{"compound": "gaseous Fe(NO)⁺", "system": "triplet, cation of: nitrosyliron", "method": "ωB97X-D3(BJ)", "distance between Fe and N [Å]": 1.711}